DFT results

CuAl3PN5 (P-421m) / r2SCAN / ρ_calc 4.06 g/cm3 / energy above the convex hull of competing phases 14 meV/atom / cohesive energy Ec 5.31 eV per atom
Ba2WRe2O12 (C2/c) / r2SCAN / ρ_calc 5.54 g/cm3 / energy above the convex hull of competing phases 27 meV/atom / cohesive energy Ec 6.02 eV per atom
Zr2FeH5 (P4/ncc) / r2SCAN / ρ_calc 5.97 g/cm3 / energy above the convex hull of competing phases 52 meV/atom / cohesive energy Ec 3.89 eV per atom / Fermi-level density of states 0.20 per eV per atom
CaAs2O6 (P-31m) / r²SCAN+rVV10 / ρ_calc 4.64 g/cm3 / energy above the convex hull of competing phases -84 meV/atom / cohesive energy Ec 4.83 eV per atom